Computed values

Within HSE06 hybrid DFT, a gallium substitutional on magnesium (Ga_Mg) in BaMgCu2 (#166) (1-in-8 replacement) is found to have a substitution energy of -0.5 eV.